First-principles data

At the HSE06-D3(BJ)//r²SCAN+rVV10 with a ωB97M-V cluster correction level, the etch step (*O)SiF3 + CF4(g) → *OCF3 + SiF4(g) (CF4 breaking the last Si-O back bond; once the site has reacted with 1 HF) on α-quartz SiO2(0001) surface with 9.7 F atoms/nm² (in-plane cell area of 1.44 nm²) (remark: r2SCAN+rVV10 missed its lab check on barriers) shows a ΔE‡ relative to the adsorbed reactants of 4.43 eV, a relative TS energy (separated reactants = 0) of 4.30 eV, an Ea,rev (from adsorbed products) of 4.32 eV and an overall Ea (max. rise from any state to a later one, incl. desorption) of 4.43 eV.